F diffusion in tetragonal MoSi₂ from the subsurface toward the Si-terminated (112) facet, least strongly bound atom of the F adlayer (4.8 nm⁻², 4 per cell), from its lowest-energy site within 2.15 Å below the surface to its lowest-energy adsorption site, other adatoms remaining on the surface
functional: r2SCAN+rVV10 on rescaled rev-vdW-DF2 geometries
remark: not checked against measurements; a host atom moved far off its site; the highest saddle may be that of a move along the surface; the saddle leads to a state with a displaced host atom
overall barrier (without zero-point energy): 1.38 eV

hydroxylated anatase-phase TiO₂ (001), terminal OH site density 4.7 per nm², reaction O-H* + Zr(NMe2)4 → O-Zr(NMe2)3* + HNMe2 (first ligand exchange), 1.28 nm² simulation cell
functional: HSE06-D3(BJ)//r2SCAN+rVV10
remark: r2SCAN+rVV10 missed its lab check on barriers; no saddle was found; other bonds change too
overall barrier (largest rise from any state to a later one, desorption included): 0.93 eV

amorphous SiO₂ with an OH coverage of 4.1 nm⁻², etch step (*O)2Si(OH)2 + HF(g) + NH3(g) → (*O)SiF(OH)2 + *OH + NH3(g) (HF breaking the Si-O back bond, with NH3 as the proton's relay), Si site, starting Si-O bonds (Å): 1.60, 1.63, 1.64, 1.64, cell 1.45 nm²
functional: RPBE//r2SCAN+rVV10
remark: r2SCAN+rVV10 missed its lab check on barriers; a better way to the gas may need less; a higher saddle may lie on the way; one patch of a glass that a learned potential made; one site of one small amorphous model; the saddle covers only a later part of the step; the surface is metastable, as it has a lower form
overall barrier (largest rise from any state to a later one, desorption included): 1.02 eV

Ru(101̄0) + 1.1 Cl nm⁻² (terrace), etch step *RuCl2 + *Cl → RuCl3(g) (the Ru is an adatom, and takes Cl from the terrace), in-plane supercell area: 0.92 nm2
functional: RPBE//r2SCAN+rVV10
remark: not checked against measurements; its electronic state is in doubt; r2SCAN+rVV10's magnetism here may be an artefact; the open-shell product is less sure
overall barrier (largest rise from any state to a later one, desorption included): 5.39 eV

clean β-Ga₂O₃(010) surface, etch step (*F)(*O)2(*OH)GaF2 → the surface without it + GaF3(g) (GaF3 leaving; once the site has reacted with 3 HF), lateral cell size: 1.37 nm²
functional: HSE06-D3(BJ)//r2SCAN+rVV10
remark: not checked against measurements; it's only for a move to another site; other bonds change too; the saddle may be that of another motion; the surface is metastable, as it has a lower form
overall barrier (largest rise from any state to a later one, desorption included): 3.68 eV